Calculated properties

## 2H-WS2 (P63/mmc), sheet, 3 layers
LDA (VWN) results
harmonic average of the effective mass of holes over crystal directions: 0.782 m0

## Cd₃ZnTe₂S₂ (Cmm2)
LDA results
harmonic average of the effective mass of holes over crystal directions: 0.189 m0
shear modulus (VRH average): 15.93 GPa
modulus of elasticity (Hill average): 44.15 GPa
highest phonon frequency at q = 0 for the cell used in the calculation: 301.0 1/cm
ΔH_mix relative to Cd₃ZnTe₄ (P-43m) and Cd₃ZnS₄ (P-43m): 40.54 meV atom⁻¹
VRH Poisson's ratio: 0.386

## SnGeS₄ (I4₁/a)
PBE+D3(BJ) results
remark: doubtful
harmonic average of the effective mass of holes over crystal directions: 1.444 m0

## Ge8S4TeSe3 (Cm)
rev-vdW-DF2 results
harmonic average of the effective mass of holes over crystal directions: 0.823 m0
ΔH_mix relative to Ge₂SSe (Pmc21) and Ge₂STe (Pmc21): 5.690 meV atom⁻¹

## Lu2AlGaO6 (R3)
GGA-PBEsol results
harmonic average of the effective mass of holes over crystal directions: 2.442 m0
shear modulus (VRH average): 84.84 GPa
modulus of elasticity (Hill average): 216.7 GPa
highest phonon frequency at q = 0 for the cell used in the calculation: 690.2 1/cm
ΔH_mix relative to LuAlO₃ (R3c) and LuGaO₃ (R3c): 8.408 meV atom⁻¹

## CeOS (P3m1)
GGA-PBE results
remark: doubtful
harmonic average of the effective mass of holes over crystal directions: 2.595 m0

## Y2Sc2InN5 (C2/m)
GGA-PBE results
harmonic average of the effective mass of holes over crystal directions: 0.523 m0
shear modulus (VRH average): 109.1 GPa
modulus of elasticity (Hill average): 268.9 GPa

## WMoSe₄ (C2/m), sheet, 1 layer thick
rev-vdW-DF2 results
harmonic average of the effective mass of holes over crystal directions: 0.552 m0

## MgZnSnO₄ (Imma)
GGA-PBE results
remark: doubtful
harmonic average of the effective mass of holes over crystal directions: 2.279 m0

## Ge2NCl (Pmn21)
rev-vdW-DF2 results
harmonic average of the effective mass of holes over crystal directions: 0.785 m0

## In₄Se₃S (Pm), sheet, layer count 2
r²SCAN+rVV10 results
harmonic average of the effective mass of holes over crystal directions: 3.382 m0

## Ge₂SnSi₃N₈ (Pm)
GGA-PBE results
remark: doubtful
harmonic average of the effective mass of holes over crystal directions: 2.768 m0